Calculated properties

Compound, Space group, Theory, Remark, "E_mix (ref. NiCu2 and CoCu2, both P-3m1) [meV atom⁻¹]"
CoNi3Cu8, P-3m1, OFR2, doubtful: it includes the strain energy of another functional's geometry, 10.06